DFT results

[HSE] marcasite-type OsTe₂, (010) face, 12.8 Å film: calculated Eg (direct) = 0.530 eV